At the r²SCAN level, Y on a lattice site in diamond cubic silicon (Fd-3m) (M_tot = 1 μ_B at q = 0, M_tot = 0 μ_B at q = -1) (remark: from an extrapolated curve; such barriers missed their lab check, and real ones can be far lower) shows a classical capture barrier from the configuration-coordinate curves (electron capture at charge 0) of 0.12 eV and a classical capture barrier from the configuration-coordinate curves (hole capture at charge -1) of 0.26 eV.

According to r²SCAN+rVV10//rev-vdW-DF2, solid Ce(C5HMe4)3 (C5HMe4 has SMILES Cc1c(C)c(C)[cH-]c1C) (R-3 phase, molecular solid, 2 formula units in each primitive cell) (remark: the same calculation in rev-vdW-DF2 missed its lab check on differences between like compounds) has a static sublimation energy (no vibrations) of 160.7 kJ/mol and a sublimation enthalpy at 298 K of 156.5 kJ/mol.

According to r²SCAN, an O atom (bonded to 3 In and 2 Zn at 2.10 to 2.30 Å) in In-Zn-O in the amorphous phase (In:Zn at. ratio 1:2) (non-defective cell, melt-quench realization 2) (remark: such values missed their lab check; a learned potential made the glass) has a quadrupole coupling C_Q of ¹⁷O of -1.95 MHz and a field-gradient asymmetry η of 0.76.

According to optB88-vdW//rev-vdW-DF2, TiI3(ads) on TiN(100) with N/Ti termination (remark: the same calculation in rev-vdW-DF2 missed its lab check) has an adsorption energy (negative if bound) of -3.65 eV and a formation energy (against Ti(s), HI(g) and H2(g)) of -6.28 eV.

At the GGA-PBEsol level, a defect pair of a Ru vacancy and Ge on a lattice site in hcp ruthenium metal (ground-state configuration along the migration path) (remark: a rival form or path lies close; this method missed its lab check) shows a lowest principal value of the elastic dipole (positive if it expands the crystal) of -8.5 eV, a middle principal value of the elastic dipole (positive if it expands the crystal) of -7.6 eV and a highest principal value of the elastic dipole (positive if it expands the crystal) of -4.0 eV.

At the PBEsol on r²SCAN geometries level, Ag diffusing by the vacancy mechanism in TiSi2 (titanium disilicide) (Fddd) (replacing titanium, paired with a vacancy on the Ti sublattice, a shortest and c longest axis, rich limits from elemental solids or vacancy formation energy falling to zero, secondary compounds ignored) (remark: the same calculation in r2SCAN missed its lab check; an upper bound; diffusion in real samples may be far faster) shows an activation energy of diffusion with equilibrium vacancies (Ti-rich) of 7.95 eV and an activation energy of diffusion with equilibrium vacancies (Si-rich) of 5.94 eV.

At the r²SCAN+rVV10 level, the (10-10) surface of α (corundum, R-3c) Al2O3 (with water at a chemical potential of -1.0 eV from a free molecule's energy at 0 K, lowest termination found) (remark: not checked against measurements) shows a water coverage of 9.7 H2O per nm².

According to ωB97M-V//r²SCAN+rVV10, the reaction O-H* + Ru(chd)(CO)3 → O-Ru(CO)3(chd·H)* (Ru(chd)(CO)3 = tricarbonyl(1,3-cyclohexadiene)ruthenium) at a full inhibitor layer of butylphosphonic acid (bound by BuPO3H2 + OH* → PC4H10O3* + H2O; 0.7 per nm²) on methylated a-SiO2 (SiOCH model) with 2.8 Si-CH3 and 1.4 OH per nm² (1.45 nm² of surface per supercell) (remark: not checked against measurements; a higher saddle may lie on the way; an unconfirmed saddle; one patch of a glass that a learned potential made; the slab may have a lower form) has a transition-state energy (relative to the separated reactants) of 2.60 eV, an activation barrier (from the adsorbed state) of 3.35 eV and a shift of the transition-state energy by the inhibitor (inhibited less uninhibited surface, each at its best site) of 2.04 eV.

At the r²SCAN+rVV10 level, the reaction BH2* → BH* + H* (decomposition of an adsorbed fragment; the group's H moves to a surface Ge atom that is three or more bonds from its site, and its B atom bonds to a surface Ge atom that is bonded to its site) at the two atoms of one dimer (Ge-BH2 and Ge-H) on otherwise clean Ge(001)-2×1 with its in-plane lattice constant strained by +1.5% (slab model with a 2.64 nm² lateral cell) (remark: not checked against measurements; the surface rearranged as it relaxed) shows a reaction energy of 0.49 eV and a reaction energy (to the product, at the best site found) of 0.01 eV.

At the r²SCAN+rVV10 level, the reaction [C6H5N]H* + SiH2(NEt2)2 → [C6H5N]SiH2(NEt2)* + HNEt2 (SiH2(NEt2)2 = bis(diethylamino)silane) at a full inhibitor layer of aniline (bound by aniline → C6H6N* + ½ H2; 2.6 per nm²) on bare (110) face of molybdenum (1.54 nm² of surface per supercell) (remark: not checked against measurements; an unconfirmed saddle) shows a transition-state energy (relative to the separated reactants) of 0.89 eV and an activation barrier (from the adsorbed state) of 1.68 eV.

At the HISS level, H interstitial near the amorphous HfO2/amorphous InGaZnO4 interface (5.8 Å into the amorphous InGaZnO4 from interface 1, bonded to 1 O at charge +1, bonded to 1 Ga + 1 In + 1 Zn at charge -1, Fermi level at the VBM of amorphous InGaZnO4, against H2 molecules) (remark: one site in one model; not checked against measurements) shows a formation energy (charge +1) of -3.75 eV and a formation energy (charge -1) of 4.29 eV.

At the r²SCAN+rVV10 level, GeCl4 adsorbed on hydroxylated monoclinic HfO2(-111), with 2.3 terminal OH and 2.3 bridging OH per nm² (coverage 0.76 per nm², intact) (remark: at best metastable, as a reacted form is lower in r2SCAN+rVV10) shows a deformation energy of the surface of 1.99 eV, a deformation energy of the adsorbate of 3.07 eV, an interaction energy of the deformed adsorbate and surface of -6.59 eV, a nonlocal dispersion term of the adsorption energy of -0.57 eV, a zero-point energy change on adsorption of 0.03 eV and a highest harmonic wavenumber of the adsorbate of 372 cm-1.

At the PBEsol + non-self-consistent spin-orbit coupling on rescaled r²SCAN geometries level, a free-standing 1.36 nm thick (110) film of WSi2 (I4/mmm) (6 atomic layers, 300 K, current along [1-10]) (remark: not checked against measurements) shows a ballistic conductance per width of 7.21 G₀/nm, a ballistic conductance per cross-sectional area of 0.410 ×10¹⁵ S/m², a ratio to the bulk's ballistic conductance per area of 3.11 and a ratio to the bulk's conductivity (at the same constant relaxation time) of 1.34.

At the transition-state theory with Eckart tunneling on PW6B95-D3(BJ)//ωB97X-D3(BJ) level, the formation of RhHClI(CO)2 from RhCl(CO)2 and HI by gas-phase oxidative addition (remark: the same calculation in ωB97M-V missed its lab check on rates; in ωB97M-V at 300 °C it's limited by collisions, so only an upper bound; overstated, as the saddle lies below the reactants; may be far slower at low pressure) shows a log10 of the rate constant in cm³ molecule⁻¹ s⁻¹ (100 °C, high-pressure limit) of -9.6, a log10 of the rate constant in cm³ molecule⁻¹ s⁻¹ (200 °C, high-pressure limit) of -9.6, a log10 of the rate constant in cm³ molecule⁻¹ s⁻¹ (300 °C, high-pressure limit) of -9.6 and a log10 of the rate constant in cm³ molecule⁻¹ s⁻¹ (400 °C, high-pressure limit) of -9.7.

According to r²SCAN+rVV10, one ruthenium atom on an unsupported, defect-free monolayer of 1T-PtS2 (relaxed adsorption geometry) (remark: this method missed its lab check) has a distance from the sheet's mid-plane of 2.35 Å.

At the r²SCAN on r²SCAN+rVV10 geometries level, a substrate-free HfO2 film 6 cation layers thick, cut parallel to the (-111) plane of the monoclinic P21/c crystal (clean surfaces, 1 Be substituting for Hf and 1 O vacancy per 44 Å² cell, dopants in the subsurface (second) cation layer) (remark: not checked against measurements) shows a solution energy (taking up wurtzite BeO and giving off monoclinic HfO2) of 2.680 eV per Be and a change on doping in the vacuum-level step (face near the dopants minus far face) of -0.02 eV.

At the unimolecular rate theory on ωB97M-V//PBE0-D3(BJ) level, gaseous Al(N(CH3)2)(CH3)2 (at 10 Pa with 100 Pa N2 as the bath gas) (remark: this method missed its lab check on main-group rates) shows a log10 of the total one-step unimolecular decomposition rate in s⁻¹ (100 °C) of -10.1, a log10 of the total one-step unimolecular decomposition rate in s⁻¹ (200 °C) of -5.1, a log10 of the total one-step unimolecular decomposition rate in s⁻¹ (300 °C) of -1.9, a log10 of the total one-step unimolecular decomposition rate in s⁻¹ (400 °C) of 0.4 and a temperature at which the total one-step unimolecular decomposition rate reaches 0.01 s⁻¹ of 295 °C.

According to r²SCAN, an O atom (bonded to 3 In and 1 Zn; 2.67 Å from the defect) at an O vacancy (charge +2; the missing O was bonded to 3 In and 1 Zn; nearest metals Zn at 1.9 Å, In at 2.1 Å, In at 2.4 Å, In at 2.9 Å and In at 3.3 Å) in In-Zn-O in the amorphous phase (In:Zn at. ratio 2:1) (remark: such values missed their lab check; a learned potential made the glass; includes a lasting rearrangement of the glass) has a quadrupole coupling C_Q of ¹⁷O of -1.93 MHz and a field-gradient asymmetry η of 0.59.

At the HSE06 on HSE06+D3(BJ) geometries level, an O atom (bonded to 1 H at 0.95 Å and 2 Al at 1.77 to 1.98 Å; 3.0 Å from the defect's centre; 2.2 Å into the amorphous Al2O3 from the interface) at an O dangling bond (backed by one Al) with F in place of the O (charge 0; 0.8 Å into the amorphous Al2O3 from the interface) in a stack of amorphous Al2O3 film on a monolayer of MoS2 (remark: one small model of the interface) shows an intrinsic-atomic-orbital (IAO) charge of O (ground state) of -0.80 e.

According to harmonic transition-state theory on optB88-vdW//rev-vdW-DF2, Al(CH3)I_ad → Al(CH3)_ad + I_ad on Al-terminated γ-TiAl (110) (remark: the same calculation in rev-vdW-DF2 missed its lab check on barriers) has a log10 of the forward rate constant in s⁻¹ (200 °C) of 12.2, a log10 of the forward rate constant in s⁻¹ (300 °C) of 12.2, a log10 of the forward rate constant in s⁻¹ (400 °C) of 12.2 and a log10 of the backward rate constant in s⁻¹ (300 °C, per site at unit coverages) of 11.6.

At the rev-vdW-DF2 level, SiH3SiH2(ads) on NiSi(111) with Ni/Si termination (remark: this method missed its lab check) shows a formation energy (against SiH4(g) and H2(g)) of -0.99 eV.

According to LDA on r²SCAN+rVV10 geometries, a polar o-phase (Pca21) ZrO2 (100) film with 4 layers of metal ions and vacuum on both sides (polar axis: c, adsorbed H2O: 2 per face, cell area: 26 Å²) (remark: not checked against measurements) has an energy relative to the bulk monoclinic (P21/c) phase and free H2O at 0 K of -150.0 meV per cation and an energy of the crystal that it was cut from relative to the bulk monoclinic (P21/c) phase of 40.1 meV per cation.

According to HISS, interstitial H in amorphous InGaZnO4 (remark: a learned potential made the glass; not checked against measurements; only 19 of 64 sites gave a value; in r2SCAN it would probably ionise first at some sites; a larger cell would probably lower r2SCAN's barrier at most sites) has a standard deviation over sites of the lowest single-hop barrier (charge -1, from H on metal to a hydroxyl) of 0.47 eV.

According to LAK ΔSCF on r²SCAN geometries, a Zn atom (neighbours O at 1.95, 1.99, 2.00, 2.07 and 2.46 Å; nearest metal Ga at 2.94 Å; 2.47 Å from the defect) at interstitial H (charge +1; as a hydroxyl; nearest metals Zn at 2.5 Å, Ga at 2.5 Å, In at 2.6 Å, In at 2.8 Å and In at 2.9 Å) in amorphous InGaZnO_x (In/Ga/Zn molar ratio 3/1/2) (remark: not checked against measurements; a learned potential made the glass; without the cell's charged background, about 0.2 eV higher per unit of positive charge) has a core-level Zn 2p binding-energy shift (relative to its element's mean in the defect-free film) of 0.39 eV.

At the B2GP-PLYP-D3(BJ)//ωB97X-D3(BJ) level, the gas-phase ion-pair formation e⁻ + SiMe3(OEt) → SiMe2(OEt)⁺ + CH3⁻ + e⁻ (remark: not checked against measurements) shows a thermochemical threshold energy at 0 K of 9.77 eV.

At the RPBE level, W on Co's site at the basal ⟨a⟩ edge dislocation in Co (P63/mmc) (Burgers vector 1/3⟨11-20⟩, line along ⟨1-100⟩, glide plane (0001), one defect per 8.7 Å of line) (remark: the same calculation in r2SCAN missed its lab check in other metals) shows a binding energy to the dislocation (positive if they attract) of 0.13 eV.

According to ωB97M-V//ωB97X-D3(BJ), gaseous CH3CHOCH2CH3 (remark: not checked against measurements; the ion is at best metastable) has an adiabatic electron affinity of -0.21 eV.

According to RPBE on r²SCAN geometries, an additional phosphorus atom in the amorphous W2N matrix (seeded in the largest open-volume sites and relaxed, site-averaged) (remark: the same calculation in r2SCAN missed its lab check; a learned potential made the glass; some hops end in hardly any well; the glass settled further at some sites; single hops understate the barrier to diffusion) has a barrier of the easiest single hop of 1.67 eV and a solution energy at the easiest hop's saddle (against bulk P) of 1.07 eV.

According to r²SCAN, zinc blende AlN with Cr on 4.17% of the cation sites (stress-free, one quasi-random Al46Cr2N48 cell) (remark: not checked against measurements) has a lattice constant a of 4.378 Å.

According to scalar-relativistic r²SCAN, a neutral F atom interacting with a neutral Ir atom in vacuum (energetically lowest electronic state obtained) has an energy of the next electron configuration found above the lowest (0.3 Å apart) of 0.52 eV, an energy of the next electron configuration found above the lowest (0.35 Å apart) of 0.16 eV, an energy of the next electron configuration found above the lowest (0.4 Å apart) of 0.17 eV, an energy of the next electron configuration found above the lowest (0.45 Å apart) of 0.10 eV, an energy of the next electron configuration found above the lowest (0.5 Å apart) of 0.24 eV and an energy of the next electron configuration found above the lowest (0.8 Å apart) of 0.91 eV.

At the scalar-relativistic Hartree-Fock level, a neutral Kr atom interacting with a neutral W atom in vacuum (lowest state found, impact parameter b = 0, vs. E_cm) (remark: not checked against measurements; lacks spin-orbit coupling, which matters here) shows a distance of closest approach (at 1 eV) of 2.588 Å, a distance of closest approach (at 3 eV) of 2.198 Å, a distance of closest approach (at 10 eV) of 1.841 Å, a distance of closest approach (at 30 eV) of 1.524 Å and a distance of closest approach (at 100 eV) of 1.204 Å.

At the DD-RSH-CAM level, a Na atom occupying a Ba lattice site in tetragonal perovskite barium titanium oxide (remark: the perfect host is probably unstable at 0 K; this method missed its lab check) shows a highest stable charge of 1 e and a lowest stable charge of -1 e.